First-principles data

According to PBEsol, Sr2PdCd (P4/mmm) has an E$_{form}$ of -0.39 eV per atom. At the PET-OMat-S (machine-learned potential) level, Li$_{10}$P$_{2}$Se$_{12}$Si (P4$_{2}$mc) (-1% [100] uniaxial strain) shows a volume of 22.7 Å^3/atom. According to HSE06, Ba$_{2}$O$_{8}$SnTi$_{2}$ (C2/m) has an E$_{form}$ of -2.82 eV per atom. According to r²SCAN, Ta2O5 (C2/m) (at 12 GPa) (remark: doubtful: two programs disagree under PBEsol) has a reflectance R at λ = 589 nm of 15.96 % and an Im(ñ) at 193 nm of 1.123. At the rev-vdW-DF2 level, In$_{2}$MgS$_{4}$ (P6$_{3}$mc) (+1% [1$\bar{1}$00] uniaxial strain) shows a strain energy per atom of 0.368 meV/atom and a σ (uniaxial, tension positive) of 0.518 GPa. At the HSE06 level, Co$_{2}$Si$_{3}$TiZr$_{2}$ (Cmc2$_{1}$) ((001)-plane biaxial strain: +2%) shows a DOS near E$_{F}$ (about ±0.4 eV) of 0.515 states/eV per atom, a strain energy per atom of 13.47 meV/atom and an average in-plane stress (tensile positive) of 7.060 GPa. According to PBEsol, F$_{6}$InIr (R$\bar{3}$m) has a volumetric mass density of 4.452 g/cm³, an average nearest-neighbor distance of 2.020 angstrom and an average Ir-site bond length (6 nearest neighbors) of 2.004 angstrom. According to HSE06, InAl4Sb4As (I-4) has a volume of 28.9 Å^3/atom. According to HSE06, MoNiPtV (Pmmm) has a DOS near E$_{F}$ (about ±0.2 eV) of 0.445 states/eV per atom and a mean carrier speed at the Fermi energy of 6.233 10⁵ m/s. At the HSE06 level, AgSnGe2Te4 (P2/m) shows a calculated band gap of 0.00 eV. According to PBEsol, Ce$_{2}$LiO$_{6}$Os (P2$_{1}$/c) has an average Ce-site bond length (8 nearest neighbors) of 2.416 angstrom. According to HSEsol, GaY$_{3}$Zn$_{2}$ (P$\bar{3}$m1) (+2.4% biaxial strain in (0001), no Poisson relaxation) has a DOS near E$_{F}$ (about ±0.2 eV) of 0.614 states/eV per atom, a strain energy per atom of 13.84 meV/atom and an average in-plane stress (tensile positive) of 3.838 GPa. At the r²SCAN level, Ba$_{2}$MnO$_{3}$ (P$\bar{3}$m1) (remark: doubtful: two programs disagree under PBEsol) shows a calculated band gap of 1.38 eV. Measurements on Ga0.5In0.5Sb (alloy, F-43m) find a band gap of 0.43 eV. At the mBEEF level, InGaSb2 (Cmmm) shows a calculated band gap of 0.00 eV. At the r²SCAN level, Bi$_{2}$SbSe$_{4}$ (Imma) (at the lattice parameters of Bi$_{2}$SbTe$_{4}$) shows a DOS near E$_{F}$ (about ±0.4 eV) of 0.418 states/eV per atom. According to GLLB-SC, CdTe$_{2}$Zn (P$\bar{4}$m2) (+3% [110] uniaxial strain) has an average electron effective mass of 0.08 m_0. At the r2SCAN+D3(BJ) level, C$_{4}$H$_{12}$Br$_{6}$O$_{4}$Ta$_{2}$ (P$\bar{1}$) shows a calculated smallest direct gap of 2.888 eV. According to PBEsol, CaCr$_{2}$O$_{5}$ (P2$_{1}$/m) (at the lattice parameters of SrCr$_{2}$O$_{5}$) has an average nearest-neighbor distance of 1.838 angstrom and an average Ca-site bond length (8 nearest neighbors) of 2.544 angstrom. According to r2SCAN-L, NbPt$_{2}$ (Fd$\bar{3}$m) has an E$_{form}$ of -0.24 eV per atom. According to HSE06, CCsFO$_{3}$Sr (P$\bar{6}$m2) ((11$\bar{2}$0)-plane biaxial strain: -3%) has a calculated smallest direct gap of 6.122 eV, a strain energy per atom of 10.02 meV/atom and an average in-plane stress (tensile positive) of -2.937 GPa. According to MS-B86bl, Au3PTe2S2 (Pc) has a calculated smallest direct gap of 0.568 eV. According to PBEsol, Sr4BaO5 (I4/m) has a softest optical mode frequency at q = 0 (negative if unstable) of 107.7 cm⁻¹. According to r²SCAN, BiCu$_{2}$In$_{2}$Sb (P$\bar{4}$m2) (under 2 GPa pressure) (remark: doubtful: the k-mesh, or the interpolation on it, may be too coarse) has a DOS near E$_{F}$ (about ±0.2 eV) of 0.456 states/eV per atom. According to PBEsol, Al$_{2}$Co$_{3}$Ti$_{2}$ (R3m) has a DOS near E$_{F}$ (about ±0.2 eV) of 1.016 states/eV per atom and a highest spin moment of any atom of 0.741 μB.